formula & space group & functional & largest atomic moment [μB] & magnetisation [T] & lead of parallel spins over the best other order [meV per magnetic atom] \\
\hline
CuCF$_{6}$ & I4/mcm & r²SCAN+rVV10 & 0.70 & 0.00 & -148 \\